Simulation summary

When an O atom (bonded to 1 In and 3 Zn; 3.37 Å from the defect) at an O vacancy holding two H (charge +2; as one H on metal and a hydroxyl; the missing O was bonded to 2 In and 2 Zn; nearest metals In at 2.1 Å, Zn at 2.1 Å, Zn at 2.4 Å, In at 2.8 Å and Zn at 3.0 Å) in amorphous In-Zn oxide (In:Zn = 1:2) is calculated with DFT (r2SCAN) (remark: such values missed their lab check; a learned potential made the glass), the ¹⁷O C_Q is 3.36 MHz and the quadrupolar asymmetry parameter η_Q is 0.10.